First-principles data

## methylated amorphous SiO2 (a model of SiOCH), with 2.8 Si-CH3 and 1.4 OH per nm², bis(1-dimethylamino-2-propoxo)copper adsorbed, 1.45 nm² cell
transition-state theory on rev-vdW-DF2//r²SCAN+rVV10 results
remark: not checked against measurements; one patch of a glass that a learned potential made; the slab may have a lower form
Arrhenius E_des for intact molecular desorption at 250 °C: 1.21 eV
log10 of the molecular desorption rate constant in s⁻¹ at 150 °C: 4.7
log10 of the molecular desorption rate constant in s⁻¹ at 250 °C: 7.4
log10 of the molecular desorption rate constant in s⁻¹ at 350 °C: 9.3
log10 of the molecular desorption rate constant in s⁻¹ at 450 °C: 10.6